Calculated properties

1. C6H6N2O5 (P-1): hybrid DFT (HSE06) calculated band gap Eg 3.9 eV
2. TcICl3 (#9): r2SCAN+rVV10 me* 8.60 m_e
3. Pd9Cu2Sb (P4/mmm): DFT (r2SCAN) unscreened free-electron (Drude) plasma energy 3.28 eV, minimum unscreened plasma energy over polarizations 3.09 eV, −ε1/ε2 at 633 nm 0.56, solar absorptance αs (opaque) 31 %, visible transmittance T_vis at a film thickness of 10 nm 23 %, spectral width of the hyperbolic regime 0.00 eV
4. Y5S4 (#166): DFT (r2SCAN) Y 4d contribution to N(EF) in states per eV per Y atom 0.79, S 3p contribution to N(EF) in states per eV per S atom 0.078
5. B1 sodium hydride: hybrid DFT (HSE06) calculated Eg (direct) 5.81 eV, calculated fundamental gap including spin–orbit effects 4.85 eV
6. KLi2BO3 (Pnma): DFT (r2SCAN) ⟨V_Bader⟩(K) 19.5 Å3, ⟨V_Bader⟩(Li) 3.0 Å3, ⟨V_Bader⟩(B) 1.7 Å3, ⟨V_Bader⟩(O) 18.0 Å3
7. Ca2ZnSb (#38): r2SCAN+rVV10 electric field gradient (EFG) Vzz at zinc nuclei 2.28 ×10²¹ V/m², Zn-site field-gradient asymmetry parameter 0.63, magnitude of CQ(Zn) 6.74 MHz, highest-frequency Zn NQR line 1.89 MHz, electric field gradient (EFG) Vzz at antimony nuclei -9.88 ×10²¹ V/m², Sb-site field-gradient asymmetry parameter 0.13
8. C4H8Cl2O (#15): r2SCAN+rVV10 electron effective mass along a direction 6° from [001] 2.9 m_e, electron mass parallel to the b-axis 14 m_e, effective electron mass at 6° to the a* axis 15 m_e